Simulation summary

Compound	Space group	Theory	Density of states at the Fermi energy [per eV per atom]
Ba1 Co8 P4	I4/m	r2SCAN	0.63